Computed values

Crystal  Symmetry  System  Theory  Remark  Result
phosphorus oxybromide  Aem2  -  HSE06+D3  doubtful  hole mass (harmonic mean over directions) 2.002 m_e
NiGaF6  R-3  spins alternating (0001) planes  GGA-PBEsol  -  density 4.521 g/cm³; mean distance to the nearest neighbour 1.878 Å